DFT results

amorphous InGaZnO4 with a low mass density of 5.24 g cm⁻³, Ga atom (bonded to 4 O at 1.82 to 1.89 Å), pristine structure from quench run 1; LAK on r2SCAN geometries (remark: such values missed their lab check; a learned potential made the glass); ⁷¹Ga C_Q: 16.3 MHz